formula & system & theory & remark & piezoelectric constant d33,f of a clamped film (along its normal) [pm/V] \\
\hline
ZrO2 (polar orthorhombic Pca2₁) doped with Mg on 3.12% of the cation sublattice and charge-balanced by vacancies on 1.56% of O sites & one Zr31MgO63 quasi-random supercell as a single-domain (111) film, equibiaxial strain of +1%, Voigt axes set with 1 on the long axis and 3 on the polarization vector counted from the fluorite structure & r2SCAN+rVV10 & not checked against measurements & -1.01 \\
polar orthorhombic (Pca21) ZrO2 with Al on 6.25% of the cation sites and compensating vacancies on 1.56% of the O sites & (111) film at -1% biaxial strain, one quasi-random Zr30Al2O63 cell, single domain, axis 1 the long one and 3 along the polarization as counted from fluorite & DFT-PBEsol & not checked against measurements; functionals disagree widely & -13.26 \\